DFT results

r²SCAN with spin–orbit coupling run on Ca2SnO2S2 [C2/m, #12], mobile holes (h⁺) finished: Seebeck coefficient S at T = 600 K and doping concentration 1e+18 cm⁻³ = 747 uV/K, Seebeck coefficient S at T = 600 K and doping concentration 1e+19 cm⁻³ = 549 uV/K, Seebeck coefficient S at T = 600 K and doping concentration 1e+20 cm⁻³ = 353 uV/K, Seebeck coefficient S at T = 600 K and doping concentration 1e+21 cm⁻³ = 173 uV/K
HSE06 with spin–orbit coupling run on calcium hexafluoroarsenate [P-4m2, #115], electron carriers finished: Seebeck coefficient S at T = 600 K and doping concentration 1e+18 cm⁻³ = -552 uV/K, Seebeck coefficient S at T = 600 K and doping concentration 1e+19 cm⁻³ = -356 uV/K, Seebeck coefficient S at T = 600 K and doping concentration 1e+20 cm⁻³ = -171 uV/K, Seebeck coefficient S at T = 600 K and doping concentration 1e+21 cm⁻³ = -46 uV/K
r²SCAN with spin–orbit coupling run on Cu-Al compound Cu4Al [P2_13, #198], electron carriers (remark: The undoped crystal's own electrons and holes change the coefficient by 10 μV/K or more up to 10²¹ per cm³ at 300 K, up to 10²¹ at 600 K and up to 10²¹ at 900 K, and the second set's often at heavier doping and lower temperature too. Those values, of which some even have their sign reversed, hang on the overlap, and on giving electrons and holes the same relaxation time. r2SCAN can close a real gap. HSE06 gives these bands no gap) finished: Seebeck coefficient S at T = 600 K and doping concentration 1e+18 cm⁻³ = 4 uV/K, Seebeck coefficient S at T = 600 K and doping concentration 1e+19 cm⁻³ = 4 uV/K, Seebeck coefficient S at T = 600 K and doping concentration 1e+20 cm⁻³ = 4 uV/K, Seebeck coefficient S at T = 600 K and doping concentration 1e+21 cm⁻³ = 1 uV/K
HSE06 with spin–orbit coupling run on tribarium tungstate [C2/m, #12], mobile holes (h⁺) finished: Seebeck coefficient S at T = 600 K and doping concentration 1e+18 cm⁻³ = 695 uV/K, Seebeck coefficient S at T = 600 K and doping concentration 1e+19 cm⁻³ = 497 uV/K, Seebeck coefficient S at T = 600 K and doping concentration 1e+20 cm⁻³ = 304 uV/K, Seebeck coefficient S at T = 600 K and doping concentration 1e+21 cm⁻³ = 147 uV/K
r²SCAN with spin–orbit coupling run on SrAg2SiSe2S2 [C2, #5], electron carriers (remark: The undoped crystal's own electrons and holes change the coefficient by 10 μV/K or more up to 10¹⁸ per cm³ at 900 K, and the second set's often at heavier doping and lower temperature too. Those values hang on the gap, and on giving electrons and holes the same relaxation time. r2SCAN usually makes a gap too narrow. HSE06 gives these bands a gap of 1.35 eV) finished: Seebeck coefficient S at T = 600 K and doping concentration 1e+18 cm⁻³ = -417 uV/K, Seebeck coefficient S at T = 600 K and doping concentration 1e+19 cm⁻³ = -226 uV/K, Seebeck coefficient S at T = 600 K and doping concentration 1e+20 cm⁻³ = -82 uV/K
r²SCAN with spin–orbit coupling run on YAgSn2Se4 (yttrium silver tin selenide) [P2/m, #10], electron carriers (remark: The undoped crystal's own electrons and holes change the coefficient by 10 μV/K or more up to 10¹⁸ per cm³ at 600 K and up to 10¹⁹ at 900 K, and the second set's often at heavier doping and lower temperature too. Those values, of which some even have their sign reversed, hang on the gap, and on giving electrons and holes the same relaxation time. r2SCAN usually makes a gap too narrow. HSE06 gives these bands a gap of 0.90 eV) finished: Seebeck coefficient S at T = 600 K and doping concentration 1e+18 cm⁻³ = -583 uV/K, Seebeck coefficient S at T = 600 K and doping concentration 1e+19 cm⁻³ = -446 uV/K, Seebeck coefficient S at T = 600 K and doping concentration 1e+20 cm⁻³ = -260 uV/K, Seebeck coefficient S at T = 600 K and doping concentration 1e+21 cm⁻³ = -99 uV/K
HSE06 with spin–orbit coupling run on Cd3Zn2TeSe4 [Imm2], holes finished: Seebeck coefficient S at T = 600 K and doping concentration 1e+18 cm⁻³ = 568 uV/K, Seebeck coefficient S at T = 600 K and doping concentration 1e+19 cm⁻³ = 370 uV/K, Seebeck coefficient S at T = 600 K and doping concentration 1e+20 cm⁻³ = 174 uV/K, Seebeck coefficient S at T = 600 K and doping concentration 1e+21 cm⁻³ = 31 uV/K
HSE06 with spin–orbit coupling run on SrAl2Si2 (strontium aluminum silicide) [P-3m1, #164], mobile holes (h⁺) finished: Seebeck coefficient S at T = 600 K and doping concentration 1e+18 cm⁻³ = -61 uV/K, Seebeck coefficient S at T = 600 K and doping concentration 1e+19 cm⁻³ = -54 uV/K, Seebeck coefficient S at T = 600 K and doping concentration 1e+20 cm⁻³ = 18 uV/K, Seebeck coefficient S at T = 600 K and doping concentration 1e+21 cm⁻³ = 57 uV/K
HSE06 with spin–orbit coupling run on δ′-NbN [P63/mmc], electrons finished: Seebeck coefficient S at T = 600 K and doping concentration 1e+18 cm⁻³ = 14 uV/K, Seebeck coefficient S at T = 600 K and doping concentration 1e+19 cm⁻³ = 14 uV/K, Seebeck coefficient S at T = 600 K and doping concentration 1e+20 cm⁻³ = 14 uV/K, Seebeck coefficient S at T = 600 K and doping concentration 1e+21 cm⁻³ = 12 uV/K
HSE06 with spin–orbit coupling run on potassium tetrafluoropalladate(II) [C2/m, #12], mobile holes (h⁺) (remark: The holes are so heavy that they may hop rather than move in bands, which the calculation assumes) finished: Seebeck coefficient S at T = 600 K and doping concentration 1e+18 cm⁻³ = 827 uV/K, Seebeck coefficient S at T = 600 K and doping concentration 1e+19 cm⁻³ = 628 uV/K, Seebeck coefficient S at T = 600 K and doping concentration 1e+20 cm⁻³ = 430 uV/K, Seebeck coefficient S at T = 600 K and doping concentration 1e+21 cm⁻³ = 228 uV/K
r²SCAN with spin–orbit coupling run on BiScO3 [R3c], holes finished: Seebeck coefficient S at T = 600 K and doping concentration 1e+18 cm⁻³ = 869 uV/K, Seebeck coefficient S at T = 600 K and doping concentration 1e+19 cm⁻³ = 671 uV/K, Seebeck coefficient S at T = 600 K and doping concentration 1e+20 cm⁻³ = 472 uV/K, Seebeck coefficient S at T = 600 K and doping concentration 1e+21 cm⁻³ = 273 uV/K
r²SCAN with spin–orbit coupling run on YPSe3S [P-1, #2], mobile holes (h⁺) finished: Seebeck coefficient S at T = 600 K and doping concentration 1e+18 cm⁻³ = 704 uV/K, Seebeck coefficient S at T = 600 K and doping concentration 1e+19 cm⁻³ = 506 uV/K, Seebeck coefficient S at T = 600 K and doping concentration 1e+20 cm⁻³ = 310 uV/K, Seebeck coefficient S at T = 600 K and doping concentration 1e+21 cm⁻³ = 136 uV/K
r²SCAN with spin–orbit coupling run on CaFe2O4-type BaLa2O4, mobile holes (h⁺) (remark: The holes are so heavy that they may hop rather than move in bands, which the calculation assumes) finished: Seebeck coefficient S at T = 600 K and doping concentration 1e+18 cm⁻³ = 784 uV/K, Seebeck coefficient S at T = 600 K and doping concentration 1e+19 cm⁻³ = 586 uV/K, Seebeck coefficient S at T = 600 K and doping concentration 1e+20 cm⁻³ = 388 uV/K, Seebeck coefficient S at T = 600 K and doping concentration 1e+21 cm⁻³ = 196 uV/K
HSE06 with spin–orbit coupling run on ordered Hg0.75Zn0.25S [P-43m, #215], mobile holes (h⁺) finished: Seebeck coefficient S at T = 600 K and doping concentration 1e+18 cm⁻³ = 687 uV/K, Seebeck coefficient S at T = 600 K and doping concentration 1e+19 cm⁻³ = 489 uV/K, Seebeck coefficient S at T = 600 K and doping concentration 1e+20 cm⁻³ = 293 uV/K, Seebeck coefficient S at T = 600 K and doping concentration 1e+21 cm⁻³ = 118 uV/K
r²SCAN with spin–orbit coupling run on SrBiGaO4 (strontium bismuth gallium oxide) [Cmcm, #63], mobile holes (h⁺) finished: Seebeck coefficient S at T = 600 K and doping concentration 1e+18 cm⁻³ = 742 uV/K, Seebeck coefficient S at T = 600 K and doping concentration 1e+19 cm⁻³ = 544 uV/K, Seebeck coefficient S at T = 600 K and doping concentration 1e+20 cm⁻³ = 348 uV/K, Seebeck coefficient S at T = 600 K and doping concentration 1e+21 cm⁻³ = 161 uV/K
r²SCAN with spin–orbit coupling run on orthorhombic yttrium monoaluminate, mobile holes (h⁺) finished: Seebeck coefficient S at T = 600 K and doping concentration 1e+18 cm⁻³ = 800 uV/K, Seebeck coefficient S at T = 600 K and doping concentration 1e+19 cm⁻³ = 602 uV/K, Seebeck coefficient S at T = 600 K and doping concentration 1e+20 cm⁻³ = 405 uV/K, Seebeck coefficient S at T = 600 K and doping concentration 1e+21 cm⁻³ = 219 uV/K